Computed values

Compound & Theory & Height of Ir above the clean surface's top atoms [Å] & Displacement of Ir from the lattice site [Å] & Distance from Ir to the nearest Al [Å] & Distance from Ir to the nearest Ta [Å] & Bader charge of Ir [e] & Largest displacement of a host atom [Å] \\
\hline
Ir in place of one Al atom 5.3 Å below the Al-terminated Al3Ta(110) surface & rev-vdW-DF2 & -5.37 & 0.03 & 2.63 & 2.89 & -3.07 & 0.14 \\